Simulation summary

Q: What does r2SCAN + one-dimensional multiphonon theory with HSE06 coupling give for Cu in an interstitial position neighboring a substitutional B impurity at the Si site in alpha-quartz silica (#154) (net spin 1 μB at charge +1 and 0 μB at charge 0) (remark: depends on where the coupling is taken; such values missed their lab check badly, and real capture can be far faster)?
A: The hole capture cross-section σp at room temperature via direct multiphonon emission, defect charge q = 0 before capture is 8.5e-17 cm².

Q: What does DD-PBE0 on HSE06 geometries give for a substitutional Ti impurity at the Hf site neighboring a substitutional Ca impurity at the Hf site in monoclinic hafnia (charge -1, spin 1/2, about C1 symmetry, nucleus: Hf with 7 O at 1.98 to 2.30 Å, 2.18 Å from the atom with the most spin) (remark: this charge is never the stable one)?
A: The net spin within the atom's Voronoi cell is -0.013 electrons.

Q: What does DD-PBE0 on HSE06 geometries give for C on O's site next to F on O's site in alpha-Al2O3 (R-3c) (charge +1, spin 1, about C1 symmetry, nucleus: O with 4 Al at 1.86 to 2.09 Å, 2.56 Å from the atom with the most spin) (remark: the ground state is unsure)?
A: The ¹⁷O isotropic hyperfine coupling constant is -19.5 MHz, the ¹⁷O anisotropic HFCC A_aniso (A∥ = A_iso + 2A_aniso) is -5.71 MHz, the CQ(¹⁷O) is 2.62 MHz and the net spin within the atom's Voronoi cell is 0.068 electrons.

Task: estimate the rev-vdW-DF2 result for H transfer from adsorbed SiH2OH to the Mo/Si-terminated tetragonal MoSi2(110) surface to give SiHOH* and H* (remark: this method missed its lab check).
Answer: activation energy from the adsorbed reactant 0.78 eV